DFT results

## Cu3AgHg2Si2S8 in P1
GW (G0W0@PBE) results
calculated energy gap: 1.13 eV

## (10-10) Ti2ZnN MAX phase surface, d_slab = 12.9 Å
GAM results
vacuum work function: 3.85 eV

## La2RhGa in P21/m
SG4 results
density of states N(E) averaged over approximately EF ± 0.2 eV: 0.813 states/eV per atom

## (100) BaAu surface in Pnma, d_slab = 12.4 Å
rMS-RPBEl results
density of states N(E) averaged over approximately EF ± 0.2 eV: 0.773 states/eV per atom

## Ca3Ni4Si4N3 in I4/mmm, Al substituting for Si (site 1 of 2), 25% Al
HSE06 results
density of states N(E) averaged over approximately EF ± 0.4 eV: 0.164 states/eV per atom

## CaIrGa3 in I4mm
r²SCAN results
density of states N(E) averaged over approximately EF ± 0.2 eV: 0.449 states/eV per atom

## Ba2Pd4SbBi3 in C222, Ge substituting for Bi (4-fold site), 1 in 9
r²SCAN results
density of states N(E) averaged over approximately EF ± 0.4 eV: 0.496 states/eV per atom

## (100) Cs2NiH4 surface in I4/mmm, d_slab = 12.2 Å
PBEsol results
CBM depth below vacuum: 1.81 eV

## Ba6Mg5Ag in Cmmm, (100) surface, 9.0 Å film
HSE06 results
vacuum work function: 2.49 eV

## La4Rh4InGa in C2/m
PBEsol results
density of states N(E) averaged over approximately EF ± 0.4 eV: 0.746 states/eV per atom

## Ti3MoCo2 in P4/mmm, (101) surface, 5.7 Å film
r2SCAN+rVV10 results
density of states N(E) averaged over approximately EF ± 0.2 eV: 1.084 states/eV per atom

## Cd8Se5Te3 in P3m1, neutral selenium self-interstitial, 48-atom supercell, elemental reference states
N12 results
remark: doubtful: it includes the strain energy of another functional's geometry
defect formation energy: 1.19 eV

## (11-20) Pt3Ni4 surface in R-3m, d_slab = 4.0 Å
r²SCAN results
density of states N(E) averaged over approximately EF ± 0.2 eV: 0.822 states/eV per atom
spin polarization near the Fermi level: -51.88 %
largest local spin magnetic moment μ_spin: 1.124 μ_B

## TiFeSi in Pnma
PBEsol+SOC results
density of states N(E) averaged over approximately EF ± 0.4 eV: 0.569 states/eV per atom

## (010) HfZrN2 surface in Pmmn, d_slab = 9.0 Å
r²SCAN results
vacuum work function: 2.03 eV

## Ca4AgCuN2 in Amm2, (110) surface, 4.3 Å film
PBEsol results
E_surf: 1.28 J/m2

## (100) Cu2GeSeTe2 surface in Imm2, d_slab = 4.2 Å
PBEsol results
E_surf: 0.35 J/m2

## SrIrGe3 in I4mm
HSE06 results
density of states N(E) averaged over approximately EF ± 0.4 eV: 0.300 states/eV per atom

## HfPd9Bi2 in P4/mmm, neutral Hf interstitial, 24-atom cell
rMS-RPBEl results
density of states N(E) averaged over approximately EF ± 0.4 eV: 0.503 states/eV per atom

## germanium disulfide in I-42d, antimony on the germanium site, 1 of 16 replaced
LDA results
net spin magnetisation per cell: 0.994 μ_B
largest local spin magnetic moment μ_spin: 0.111 μ_B

## Fe3AlSi2 in P4/mmm, chromium on the iron site (next to 4 Al, 6 Fe and 4 Si), 1 of 12 replaced
rMS-RPBEl results
density of states N(E) averaged over approximately EF ± 0.4 eV: 0.357 states/eV per atom
spin polarization near the Fermi level: -10.95 %
net spin magnetisation per cell: 3.091 μ_B
largest local spin magnetic moment μ_spin: 2.277 μ_B

## (010) InPd4Sb3 surface in Imm2, d_slab = 11.2 Å
r²SCAN results
density of states N(E) averaged over approximately EF ± 0.2 eV: 0.612 states/eV per atom

## CsRbTe3 in Cc, neutral Te vacancy (site 3 of 3), 30-atom cell
PBEsol results
maximum host-atom displacement Δr_max: 0.344 Å

## InAl2As3 in Cmc21, neutral arsenic vacancy (next to 3 Al and 1 In), 36-atom supercell, elemental reference states
PBEsol results
defect formation energy: 3.52 eV

## CoNi2, (001) film, about 10 Å thick, with Pt for the outermost Ni
AM05 results
density of states N(E) averaged over approximately EF ± 0.2 eV: 1.429 states/eV per atom
spin polarization near the Fermi level: -71.56 %
largest local spin magnetic moment μ_spin: 1.819 μ_B

## Y2SiMoO8 in C2, neutral molybdenum self-interstitial, calculated in a cell of 24 atoms
HSE06 results
calculated HOMO-LUMO gap: 1.539 eV
net spin magnetisation per cell: 2 μ_B
largest local spin magnetic moment μ_spin: 1.078 μ_B

## InGaAl2Sb4 in P-42m, neutral antimony self-interstitial, calculated in a cell of 32 atoms
BEEF-vdW results
density of states N(E) averaged over approximately EF ± 0.4 eV: 0.416 states/eV per atom

## (10-10) YRu2 surface in P63/mmc, d_slab = 4.5 Å
r2SCAN+SOC results
vacuum work function: 3.06 eV

## Na2InBiI6 in R3, arsenic on the bismuth site, 1 of 4 replaced
r²SCAN results
ΔE_sub: 1.55 eV

## TiPtS3Se in P3m1, Sb substituting for S (site 3 of 3), 1 in 12
HSE06+D3(BJ) results
calculated HOMO-LUMO gap: 0.000 eV

## Zn2Hg2SeTe3 in Cm
r²SCAN results
volume per atom: 30.6 Å3/atom

## FeRhCoGa in F-43m
HISS results
density of states N(E) averaged over approximately EF ± 0.2 eV: 0.151 states/eV per atom
spin polarization near the Fermi level: 92.96 %
largest local spin magnetic moment μ_spin: 3.454 μ_B